monoclinic Sn2Pd2La (#12) was studied in HSE06 hybrid DFT, where its density of states N(E) averaged over approximately E_F ± 0.2 eV equals 0.425 states/eV per atom.

Within SOGGA, rhombohedral NbLu2KO6 (#146) (remark: doubtful) is found to have a hole eff. mass (directional harmonic avg.) of 2.465 m0.

Within r2SCAN meta-GGA, rhombohedral Rh3La2Ge (#166) (biaxially strained by -4.5% in the (0001) plane) is found to have a density of states N(E) averaged over approximately E_F ± 0.2 eV of 0.549 states/eV per atom, a strain energy per atom of 51.94 meV per atom and a mean in-plane stress σ_∥ (positive = tensile) of -10.30 GPa.

rhombohedral PrNaSe2 (#166) was studied in DFT (PBEsol), where its net magnetic moment μ equals 0.5 μB/atom.

Within r2SCAN+D3(BJ)-ATM, monoclinic ZrCaGe2O7 (#5) (remark: doubtful) is found to have a hole eff. mass (directional harmonic avg.) of 2.151 m0.

Within r2SCAN meta-GGA, monoclinic Al4SrO7 (#15) (biaxially strained by +2% in the (001) plane) (remark: without LO-TO splitting) is found to have a maximum zone-center phonon frequency (no LO-TO splitting) of 936 cm-1.

trigonal Pb2AlDyMg (#156) was studied in r2SCAN meta-GGA, where its E_form equals -0.3 eV per atom.

rhombohedral AlZnAsSe (#160) was studied in r2SCAN meta-GGA, where its E_form equals -0.7 eV per atom.

Within r2SCAN meta-GGA, tetragonal ordered In0.5Al0.5P (#115) (biaxially strained by +1% in the (001) plane) is found to have a V/N of 23 A^3/atom.

monoclinic In2C3N6 (#12) (at the lattice parameters of Y2C3N6) was studied in DFT (PBEsol) (remark: doubtful), where its direction-averaged optical dielectric constant equals 6.883 and its zero-frequency electronic refractive index (directional average) equals 2.624.

Pd3Se2 (R32) was studied in r2SCAN meta-GGA (remark: without LO-TO splitting), where its maximum zone-center phonon frequency (no LO-TO splitting) equals 213 cm-1.

Within r2SCAN meta-GGA, orthorhombic NiBaO2 (#63) ([001], [010] shear strain component = +1.2%) (remark: without LO-TO splitting) is found to have a maximum zone-center phonon frequency (no LO-TO splitting) of 604 cm-1.